First-principles data

With HSE06 hybrid DFT, we obtain for a (11-20)-oriented surface of ordered Hg0.25Zn0.75Se (P3m1) (4.1 Å film) a specific surface energy of 0.18 J m-2.